Simulation summary

Q: What does DFT (PBEsol) give for ordered Cd₀.₇₅Hg₀.₂₅Se₀.₂₅Te₀.₇₅ (No. 160)?
A: The stiffness matrix element C44 is 12.16 GPa, the Poisson's ratio (Voigt–Reuss–Hill average) is 0.353, the isotropic aggregate VP is 3.129 km s⁻¹, the transverse acoustic velocity vT in polycrystalline form is 1.491 km s⁻¹ and the Debye temperature from elastic constants is 156.1 K.

Q: What does SevenNet-0 (machine-learned potential) give for ScMoSnN (No. 187)?
A: The stiffness matrix element C44 is 48.06 GPa, the Poisson's ratio (Voigt–Reuss–Hill average) is 0.375, the isotropic aggregate VP is 5.759 km s⁻¹, the transverse acoustic velocity vT in polycrystalline form is 2.573 km s⁻¹ and the Debye temperature from elastic constants is 347.1 K.

Task: estimate the DFT (PBEsol) result for Ba₂As (No. 225).
Answer: stiffness matrix element C44 6.20 GPa, Poisson's ratio (Voigt–Reuss–Hill average) 0.348, isotropic aggregate VP 2.914 km s⁻¹, transverse acoustic velocity vT in polycrystalline form 1.407 km s⁻¹ and Debye temperature from elastic constants 139.6 K

Task: estimate the optB88-vdW result for ScLiSe₂ (No. 160).
Answer: stiffness matrix element C44 -2.85 GPa

Q: What does SevenNet-l3i5 (machine-learned potential) give for LiZn₂GaSe₄ (No. 121)?
A: The stiffness matrix element C44 is 25.54 GPa, the Poisson's ratio (Voigt–Reuss–Hill average) is 0.318, the isotropic aggregate VP is 3.840 km s⁻¹, the transverse acoustic velocity vT in polycrystalline form is 1.983 km s⁻¹ and the Debye temperature from elastic constants is 230.1 K.

Q: What does DFT (PBEsol) give for SrHfIrAl (F-43m)?
A: The stiffness matrix element C44 is 26.98 GPa, the median ħω of optical transitions is 2.165 eV, the Poisson's ratio (Voigt–Reuss–Hill average) is 0.373, the isotropic aggregate VP is 3.901 km s⁻¹, the transverse acoustic velocity vT in polycrystalline form is 1.753 km s⁻¹ and the Debye temperature from elastic constants is 221.7 K.

Q: What does PET-MAD-S 1.6+D3(BJ) (machine-learned potential) give for Ga6PAs5 (P3m1)?
A: The stiffness matrix element C44 is 34.82 GPa, the Poisson's ratio (Voigt–Reuss–Hill average) is 0.243, the empirically predicted hardness HV is 6.432 GPa, the isotropic aggregate VP is 4.922 km s⁻¹, the transverse acoustic velocity vT in polycrystalline form is 2.869 km s⁻¹ and the Debye temperature from elastic constants is 338.0 K.

Task: estimate the GFN1-xTB (tight binding) result for Pb₄CdTe₅ (No. 87).
Answer: stiffness matrix element C44 12.36 GPa and Poisson's ratio (Voigt–Reuss–Hill average) 0.312

Q: What does MACE-MPA-0 (machine-learned potential) give for MgIr₄Zn₂Ga (No. 123)?
A: The stiffness matrix element C44 is 107.8 GPa, the Poisson's ratio (Voigt–Reuss–Hill average) is 0.300, the isotropic aggregate VP is 4.625 km s⁻¹, the transverse acoustic velocity vT in polycrystalline form is 2.471 km s⁻¹ and the Debye temperature from elastic constants is 339.2 K.

Q: What does PET-OMat-S (machine-learned potential) give for CuCd₂AlSe₄ (No. 121)?
A: The stiffness matrix element C44 is 27.37 GPa, the Poisson's ratio (Voigt–Reuss–Hill average) is 0.329, the isotropic aggregate VP is 3.935 km s⁻¹, the transverse acoustic velocity vT in polycrystalline form is 1.987 km s⁻¹ and the Debye temperature from elastic constants is 224.5 K.

Q: What does AM05 give for TlInBi2S4 (R-3m) (1 + 1 superlattice)?
A: The stiffness matrix element C44 is 34.04 GPa, the Poisson's ratio (Voigt–Reuss–Hill average) is 0.275, the isotropic aggregate VP is 3.392 km s⁻¹, the transverse acoustic velocity vT in polycrystalline form is 1.889 km s⁻¹ and the Debye temperature from elastic constants is 210.8 K.

Task: estimate the PET-OMat-S (machine-learned potential) result for Mo2NiAl3 (R-3m).
Answer: stiffness matrix element C44 106.0 GPa, Poisson's ratio (Voigt–Reuss–Hill average) 0.219, isotropic aggregate VP 6.815 km s⁻¹, transverse acoustic velocity vT in polycrystalline form 4.090 km s⁻¹ and Debye temperature from elastic constants 558.6 K

Q: What does DFT (PBEsol) give for Sr₂CaInO (No. 123)?
A: The stiffness matrix element C44 is 42.97 GPa, the Drude plasma energy ħω_p averaged over directions is 2.909 eV, the intraband plasma frequency ωp (E ∥ ab) is 2.425 eV, the unscreened plasma frequency along c is 3.690 eV, the directionally averaged resistivity–mean free path product is 26.48 10⁻¹⁶ Ω m² and the in-plane ρλ product is 40.02 10⁻¹⁶ Ω m².

Task: estimate the SevenNet-0 (machine-learned potential) result for BeCdGe₂Sb₄ (No. 82).
Answer: stiffness matrix element C44 7.91 GPa, Poisson's ratio (Voigt–Reuss–Hill average) 0.422, isotropic aggregate VP 3.131 km s⁻¹, transverse acoustic velocity vT in polycrystalline form 1.148 km s⁻¹ and Debye temperature from elastic constants 125.2 K

Q: What does PET-OMat-S (machine-learned potential) give for Sr₂LaCu (No. 99)?
A: The stiffness matrix element C44 is 10.97 GPa, the Poisson's ratio (Voigt–Reuss–Hill average) is 0.272, the isotropic aggregate VP is 2.913 km s⁻¹, the transverse acoustic velocity vT in polycrystalline form is 1.630 km s⁻¹ and the Debye temperature from elastic constants is 162.1 K.

Q: What does MACE-MPA-0 (machine-learned potential) give for Sr₂LaRuO₆ (No. 148) (remark: not the ground state)?
A: The stiffness matrix element C44 is 30.24 GPa, the Γ-point frequency of the computational cell's topmost phonon branch is 690.6 cm⁻¹, the Poisson's ratio (Voigt–Reuss–Hill average) is 0.361, the isotropic aggregate VP is 5.373 km s⁻¹, the transverse acoustic velocity vT in polycrystalline form is 2.506 km s⁻¹ and the Debye temperature from elastic constants is 339.7 K.

Task: estimate the PET-OMAD-S (machine-learned potential) result for AgBaAs (No. 187).
Answer: stiffness matrix element C44 20.07 GPa, Poisson's ratio (Voigt–Reuss–Hill average) 0.270, isotropic aggregate VP 3.592 km s⁻¹, transverse acoustic velocity vT in polycrystalline form 2.018 km s⁻¹ and Debye temperature from elastic constants 222.6 K

Task: estimate the PET-MAD-S 1.6+D3(BJ) (machine-learned potential) result for AsSCl (No. 186).
Answer: stiffness matrix element C44 11.11 GPa and Poisson's ratio (Voigt–Reuss–Hill average) 0.253

Q: What does DFT (PBEsol) give for ordered NaCl₀.₅I₀.₅ (No. 122)?
A: The stiffness matrix element C44 is 4.18 GPa, the Γ-point frequency of the computational cell's topmost phonon branch is 199.8 cm⁻¹, the Poisson's ratio (Voigt–Reuss–Hill average) is 0.437, the isotropic aggregate VP is 2.566 km s⁻¹, the transverse acoustic velocity vT in polycrystalline form is 0.858 km s⁻¹ and the Debye temperature from elastic constants is 88.19 K.

Task: estimate the PET-OMat-S (machine-learned potential) result for TaZnAl (No. 129).
Answer: stiffness matrix element C44 67.06 GPa and Poisson's ratio (Voigt–Reuss–Hill average) 0.306

Task: estimate the DFT (PBEsol) result for Ga₂S₂Te (No. 109).
Answer: stiffness matrix element C44 21.61 GPa, Poisson's ratio (Voigt–Reuss–Hill average) 0.209, isotropic aggregate VP 3.527 km s⁻¹, transverse acoustic velocity vT in polycrystalline form 2.138 km s⁻¹ and Debye temperature from elastic constants 240.2 K

Q: What does GFN1-xTB (tight binding) give for Sn3GeSi6 (R3m)?
A: The stiffness matrix element C44 is 23.96 GPa, the Poisson's ratio (Voigt–Reuss–Hill average) is 0.324, the empirically predicted hardness HV is 4.102 GPa, the isotropic aggregate VP is 5.115 km s⁻¹, the transverse acoustic velocity vT in polycrystalline form is 2.608 km s⁻¹ and the Debye temperature from elastic constants is 298.2 K.

Task: estimate the DFT (PBEsol) result for KLiBe2Bi2 (P-3m1).
Answer: stiffness matrix element C44 2.01 GPa

Task: estimate the PET-OMAD-S (machine-learned potential) result for Cu₂HgSiS₄ (No. 121).
Answer: stiffness matrix element C44 36.55 GPa, Poisson's ratio (Voigt–Reuss–Hill average) 0.347, isotropic aggregate VP 4.689 km s⁻¹, transverse acoustic velocity vT in polycrystalline form 2.271 km s⁻¹ and Debye temperature from elastic constants 286.0 K